GaMoGe [Fdd2, no. 43]; r2SCAN meta-GGA; ΔHf -0.1 eV per atom
SrMg5In2 [Immm]; r2SCAN meta-GGA; ΔHf -0.2 eV per atom
orthorhombic perovskite TcSrO₃ [Pnma, no. 62]; r2SCAN meta-GGA; ΔHf -2.4 eV per atom
Ta₈Ti [I4/mmm, no. 139]; DFT (PBEsol); ΔHf 0.0 eV per atom
Ra8Ga8O19 [C2/m]; r2SCAN meta-GGA; ΔHf -2.3 eV per atom
Gd5Ru2O12 [C2/m]; r2SCAN meta-GGA; ΔHf -2.9 eV per atom
ZnSbAs [R3m]; r2SCAN+rVV10; ΔHf 0.2 eV per atom
InZr₃ [Pm-3m, no. 221]; r2SCAN+rVV10; ΔHf -0.3 eV per atom
CsPb12 [R-3]; r2SCAN meta-GGA; ΔHf 0.0 eV per atom
hausmannite (Mn₃O₄); r2SCAN meta-GGA; ΔHf -2.1 eV per atom; vs experimental value: formation enthalpy -1386.6 kJ/mol (298 K)
Al₂GaTe₃ [C2/m, no. 12]; r2SCAN+D4; ΔHf -0.4 eV per atom
CuGeAsSe [Pca2₁, no. 29]; HSE06 hybrid DFT; ΔHf -0.2 eV per atom
PbBiO2Cl [Cmcm]; r2SCAN meta-GGA; ΔHf -1.4 eV per atom
In₂Y₄O [I4/mmm, no. 139]; r2SCAN meta-GGA; ΔHf -1.3 eV per atom
Hf2Zr2O [P-3m1]; r2SCAN meta-GGA; ΔHf -1.1 eV per atom
W₃Zn₂O₈ [P6₃mc, no. 186]; r2SCAN+U; ΔHf -1.9 eV per atom
LaCa₇N₃ [P3m1, no. 156]; rev-vdW-DF2; ΔHf -0.7 eV per atom
ThSbTe [P4/nmm]; optB86b-vdW; ΔHf -1.1 eV per atom
alpha-AlCaF₅ [C2/c, no. 15]; r2SCAN meta-GGA; ΔHf -4.0 eV per atom
IrMn₃La₂Si₄ [P-4m2, no. 115]; r2SCAN meta-GGA; ΔHf -0.8 eV per atom
AgLaCa₂F₈ [I4/mmm, no. 139]; r2SCAN meta-GGA; ΔHf -3.8 eV per atom
ErBiO3 [Pnma]; HSE06 hybrid DFT; ΔHf -2.4 eV per atom
Au₅AgSi [P4/mmm, no. 123]; r2SCAN+D4; ΔHf 0.0 eV per atom
ThGeS [I4/mmm, no. 139]; r2SCAN meta-GGA; ΔHf -1.6 eV per atom
Mo₄Gd₂O₁₅ [P-1, no. 2]; r2SCAN meta-GGA; ΔHf -2.6 eV per atom
IrLa₂O₆ [P2₁/c, no. 14]; r2SCAN meta-GGA; ΔHf -2.5 eV per atom
In₂Pd [Fm-3m, no. 225]; r2SCAN meta-GGA; ΔHf -0.5 eV per atom
SmNaTe₂ [R-3m, no. 166]; r2SCAN meta-GGA; ΔHf -1.6 eV per atom
Sn₂Te₃ [P4/nmm, no. 129]; r2SCAN+rVV10; ΔHf -0.2 eV per atom
Sc₄As₃S [Cmmm, no. 65]; r2SCAN meta-GGA; ΔHf -1.8 eV per atom
Ni₂SrSi [P6₃/mmc, no. 194]; r2SCAN+rVV10; ΔHf -0.5 eV per atom
Zn4O3S [I-42m]; r2SCAN meta-GGA; ΔHf -1.4 eV per atom